First-principles data

Crystal & Case & Theory & Remark & r(Ta-H) [angstrom] \\
\hline
Ta(110) (clean surface) & surface Ta atom (bonded to H and 10 Ta, and to Si of the adsorbate; 0.1 Å above the adsorbate-free surface's top heavy atom; Ta-Ta 2.82 to 3.37 Å, Ta-adsorbate Si 2.84 Å) beside reacted SiH3(NiPr2) (split into C6H14NSi (on Ta) and 3 × H (on Ta)), adsorbed at a surface density of 0.81 × 10¹⁴ per cm² & r2SCAN+rVV10 & other products may be lower & 2.05 \\